At the HSE06 hybrid DFT level, ordered Cs1.75K0.25TlMnBr3Cl3 [C2] shows a calculated least direct gap of 1.13 eV.
According to r2SCAN meta-GGA, CsAsO3 [Pbcm] has a shear modulus of 14 GPa and a Young's modulus of 34 GPa.
At the r2SCAN meta-GGA level, Sr2LaO3 [I4/mmm] shows a volume of 17 Å³/atom.
According to r²SCAN+rVV10, NaMgAlIrO6 [R3] has a formation energy of -2.0 eV/atom.